With r2SCANh, we obtain for LiSb3O4Cl2 (Amm2) an enthalpy of formation of -1.5 eV per atom.